compound  space group  case  functional  remark  result
orthorhombic GeS(301)  Pnma  -  r2SCAN  -  surface energy 0.21 J/m²
GaNbSi  Cmcm  slab: large  RPBE  −0.94 eV and −0.93 eV on other faces  adsorption energy of O by RPBE -0.15 eV
Al9Ba2Ir9  P4/nmm  -  r2SCAN+rVV10  -  shear modulus 55 GPa; Young's modulus 132 GPa
rock-salt MnN  -  -  r2SCAN  -  magnetic moment 0.00 μB per atom